With r2SCAN meta-GGA, we obtain for a neutral Ba vacancy (next to 13 Ba and 1 Mg) in Ba8Mg (I4/mmm) (27-atom cell) an average outward displacement of the defect's nearest neighbors of -0.025 Å and a largest atomic shift in the host crystal of 0.242 Å.
Calculations on Mo$_5$B$_2$As (I4/mcm, no. 140) with WC yield a density of states within about 0.4 eV of the Fermi energy of 0.696 states/eV per atom.
Calculations on the (010) surface plane of lapieite (CuNiSbS$_3$) (11.1 Å thick layer) with SOGGA yield an IP of 4.95 eV.
With DFT-LDA, we obtain for a neutral V$_{Se}$ center (next to 1 Ga and 3 Mn) in CuMn$_4$GaSe$_8$ (I-4m2, no. 119) (28-atom supercell, referenced to the pure elements) (remark: doubtful: it includes the strain energy of another functional's geometry) a defect formation energy of 2.17 eV.
With DFT (PBEsol), we obtain for a Sb$_{P}$ center in hexagonal bismuth phosphate (P3$_1$21, no. 152) (site fraction 1/6) an energy of substitution of 5.24 eV.
With SCAN+rVV10, we obtain for the BaAuNiSn$_2$ (100) surface (P4/nmm, no. 129) (9.4 Å thick layer) a work function of 3.74 eV.
Calculations on Fe$_2$Pt$_2$Ni$_3$ (I4/mmm, no. 139) with BEEF-vdW yield a density of states within about 0.2 eV of the Fermi energy of 1.170 states/eV per atom, a spin polarization around the Fermi energy of -66.66 % and a highest spin moment of any atom of 2.740 μ_B.
Calculations on a S$_{Se}$ center (site 2 of 2) in Y$_4$InSe$_3$ (I4/mmm, no. 139) (site fraction 1/15) with HSE06 hybrid DFT yield an energy of substitution of -0.21 eV.
With DFT-LDA, we obtain for the IrSn$_4$ (100) surface (P4/nbm, no. 125) (12.7 Å thick layer) (remark: doubtful: it includes the strain energy of another functional's geometry) a surface energy σ of 1.17 J m-2.
With WC, we obtain for a neutral Hg$_{S}$ center (site 1 of 5) in ordered Cd$_{0.2}$Hg$_{0.6}$Zn$_{0.2}$S (Cm, no. 8) (supercell of 30 atoms) a highest spin moment of any atom of 0.000 μ_B.
Calculations on Lu$_5$ScIrO$_{12}$ (P1, no. 1) with DFT (PBEsol) (remark: doubtful: the gap is so narrow that the bands may be inverted) yield a m$_h$* (harmonic average over directions) of 2.413 m0.
Calculations on the Pd$_5$Te (010) surface (C2/m, no. 12) (7.9 Å thick layer) with MS-B86bl (remark: doubtful: it includes the strain energy of another functional's geometry) yield a surface energy σ of 1.41 J m-2.
With DFT (PBEsol), we obtain for a neutral Hf-on-Ga antisite in Hf6ZnGa2 (P-62m) (27-atom cell, from the pure elements) a defect formation energy of 1.47 eV.
With DFT-LDA, we obtain for WRh$_8$ (I4/mmm, no. 139) a density of states within about 0.4 eV of the Fermi energy of 1.040 states/eV per atom.
Calculations on a neutral V$_{As}$ center (site 2 of 2) in Sc$_8$GeAs$_5$ (I-4, no. 82) (28-atom supercell, referenced to the pure elements) with r2SCAN+SOC (remark: doubtful: it includes the strain energy of another functional's geometry) yield a defect formation energy of 4.07 eV.
Calculations on ordered MgHf$_{0.5}$Zr$_{1.5}$N$_3$ (C2/m, no. 12) with r2SCAN meta-GGA yield an enthalpy of formation of -1.79 eV per atom.